compound & space group & case & method & remark & result & experimental value \\
\hline
YCuPb$_5$ & No. 123 & - & r2SCAN & - & N(E) within ~0.2 eV of E$_F$ 0.460 states/eV per atom & - \\
RbF$_2$ & No. 139 & - & LDA (VWN) & - & N(E) within ~0.2 eV of E$_F$ 1.364 states/eV per atom; Fermi velocity averaged over the Fermi surface 1.273 10⁵ m/s & - \\
LaAg$_2$Al$_2$ & No. 139 & at the lattice parameters of LaAg$_2$Sn$_2$ & r2SCAN & - & N(E) within ~0.2 eV of E$_F$ 0.796 states/eV per atom; orientationally averaged unscreened plasma frequency 4.790 eV; free-carrier plasma energy in the ab plane 4.678 eV; Drude plasma frequency for light polarized along c 5.007 eV; product of resistivity and electron mean free path, averaged over directions 12.22 10⁻¹⁶ Ω m²; ab-plane ρ × λ 12.39 10⁻¹⁶ Ω m² & - \\
TaZrMo$_2$P$_4$ & No. 25 & - & r2SCAN & - & N(E) within ~0.2 eV of E$_F$ 0.344 states/eV per atom & - \\
LaRuSn & No. 129 & - & HSE06 & - & N(E) within ~0.2 eV of E$_F$ 0.816 states/eV per atom; shear modulus (VRH average) 34.00 GPa; aggregate Young's modulus Y (VRH) 88.16 GPa; elastic stiffness c11 148.9 GPa; elastic stiffness c12 66.49 GPa; elastic stiffness c13 35.14 GPa & - \\
AlB2-type hafnium diboride & - & ε_[11$\bar{2}$0] = +1.5%, uniaxial & MN12-SX & - & N(E) within ~0.2 eV of E$_F$ 0.085 states/eV per atom & - \\
Ni$_2$Al & No. 36 & pressure: 2.5 GPa & LDA & - & N(E) within ~0.2 eV of E$_F$ 0.705 states/eV per atom & - \\
TaTiSiC3 & P3m1 & - & PBEsol+SOC & - & N(E) within ~0.2 eV of E$_F$ 0.477 states/eV per atom & - \\
TiW & Cmm2 & - & WC & - & N(E) within ~0.2 eV of E$_F$ 1.358 states/eV per atom & - \\
Co$_2$AlSi$_2$ & No. 164 & +1% (0001) biaxial strain & HSE06 & - & N(E) within ~0.2 eV of E$_F$ 0.229 states/eV per atom; strain energy E$_s$ 2.753 meV atom⁻¹; average in-plane normal stress (+ tensile, − compressive) 3.712 GPa & - \\
Pd$_4$Se & No. 114 & ε_[001] = +2.4%, uniaxial & PBEsol & - & N(E) within ~0.2 eV of E$_F$ 0.455 states/eV per atom; strain energy E$_s$ 2.191 meV atom⁻¹; axial stress under uniaxial loading (tensile positive) 1.788 GPa & - \\
BaCa$_2$LaCu & No. 123 & - & PBEsol & - & N(E) within ~0.2 eV of E$_F$ 1.200 states/eV per atom; shear modulus (VRH average) 13.49 GPa; aggregate Young's modulus Y (VRH) 34.17 GPa; elastic stiffness c11 46.25 GPa; elastic stiffness c12 9.07 GPa; elastic stiffness c13 14.51 GPa & - \\
SrPd$_2$P$_4$ & No. 139 & - & LDA & - & N(E) within ~0.2 eV of E$_F$ 0.177 states/eV per atom & - \\
iron monophosphide & No. 109 & - & PBEsol & - & N(E) within ~0.2 eV of E$_F$ 0.509 states/eV per atom; Fermi velocity averaged over the Fermi surface 3.239 10⁵ m/s; spin polarization ratio near the Fermi energy 12.33 %; highest spin moment of any atom 1.127 μ_B & FeP (Pnma): ordered moment 0.37 μB (for Fe, 4.2 K, Fe II site) \\
Hf$_2$SiN & No. 71 & - & PBEsol & - & N(E) within ~0.2 eV of E$_F$ 0.480 states/eV per atom; Fermi velocity averaged over the Fermi surface 4.163 10⁵ m/s; shear modulus (VRH average) 44.40 GPa; aggregate Young's modulus Y (VRH) 121.8 GPa; Poisson's ratio (Voigt–Reuss–Hill average) 0.371; isotropic aggregate V$_P$ 4.415 km/s & - \\
Sr$_2$CaInN & No. 123 & - & LAK & - & N(E) within ~0.2 eV of E$_F$ 0.784 states/eV per atom & - \\
SrMgAgSn$_2$ & No. 119 & ε_[001] = -1.5%, uniaxial & HSE06 & - & N(E) within ~0.2 eV of E$_F$ 0.195 states/eV per atom; strain energy E$_s$ 1.679 meV atom⁻¹; axial stress under uniaxial loading (tensile positive) -1.307 GPa & - \\
Mo$_2$RuNi & No. 25 & - & r2SCAN & - & N(E) within ~0.2 eV of E$_F$ 0.970 states/eV per atom; Fermi velocity averaged over the Fermi surface 3.609 10⁵ m/s; orientationally averaged unscreened plasma frequency 5.596 eV; product of resistivity and electron mean free path, averaged over directions 6.962 10⁻¹⁶ Ω m² & - \\
ScZrAg$_4$Ga$_2$ & No. 187 & - & LDA & - & N(E) within ~0.2 eV of E$_F$ 0.333 states/eV per atom & - \\
ScHf$_2$Pt$_3$ & No. 123 & - & PBEsol & - & N(E) within ~0.2 eV of E$_F$ 0.809 states/eV per atom; orientationally averaged unscreened plasma frequency 6.074 eV; free-carrier plasma energy in the ab plane 6.466 eV; Drude plasma frequency for light polarized along c 5.204 eV; product of resistivity and electron mean free path, averaged over directions 7.644 10⁻¹⁶ Ω m²; ab-plane ρ × λ 6.879 10⁻¹⁶ Ω m² & - \\
GaSi2Ge & R3m & - & r2SCAN & - & N(E) within ~0.2 eV of E$_F$ 0.361 states/eV per atom; Fermi velocity averaged over the Fermi surface 10.87 10⁵ m/s; orientationally averaged unscreened plasma frequency 9.055 eV; free-carrier plasma energy in the ab plane 7.643 eV; Drude plasma frequency for light polarized along c 11.36 eV; product of resistivity and electron mean free path, averaged over directions 7.766 10⁻¹⁶ Ω m² & - \\
Ta$_3$VC$_2$Si$_2$ & No. 6 & - & PBEsol & doubtful: the average over energy may be far from the value at the Fermi level itself, and can even change the other way & N(E) within ~0.2 eV of E$_F$ 0.489 states/eV per atom & - \\
WTi$_3$C$_4$ & No. 187 & - & PBEsol & - & N(E) within ~0.2 eV of E$_F$ 0.904 states/eV per atom & - \\
B2 CoGa & Pm-3m & +1% biaxial strain in the (111) plane & PBEsol & - & N(E) within ~0.2 eV of E$_F$ 0.720 states/eV per atom; Fermi velocity averaged over the Fermi surface 2.626 10⁵ m/s; strain energy E$_s$ 2.921 meV atom⁻¹; average in-plane normal stress (+ tensile, − compressive) 3.966 GPa & - \\